Mn₃Pb₂O₈ (C2/m)
functional: r²SCAN+U+rVV10
electron effective mass m* (in-plane): 1.2 m_0
electron effective mass m_n* (density of states): 2.6 m_0
effective density of states for electrons at T = 300 K: 1.1e+20 cm⁻³
energy difference from the first conduction band to the next with the same spin: 0.18 eV
energy of the opposite-spin conduction band minimum above the CBM: 0.73 eV
effective mass (holes): 2.0 m_0